Simulation summary

DFT-PBE gives orthorhombic MgNb3Ni2B4 (Pmmm) a formation energy from the elements of -0.56 eV per atom.

DFT-PBE gives rhombohedral KCoS2 (R-3m) a formation energy from the elements of -0.66 eV per atom.

DFT (r2SCAN) gives trigonal Co2Ni7H3 (P-31m) a formation energy from the elements of 0.03 eV per atom.

r2SCAN+rVV10 predicts that In2SnTe4 (I-4) has a formation energy from the elements of -0.29 eV per atom.

DFT (r2SCAN) predicts that LiGe (I41/amd) has a formation energy from the elements of -0.27 eV per atom.

r2SCAN+rVV10 predicts that trigonal Li2Sr4Mg6N7 (P3m1) has a formation energy from the elements of -0.81 eV per atom.

r2SCAN+rVV10 gives monoclinic IrTeI (C2/m) a formation energy from the elements of -0.22 eV per atom.

DFT (r2SCAN) predicts that monoclinic V(PO4)(OH) (C2/c) has a formation energy from the elements of -2.24 eV per atom.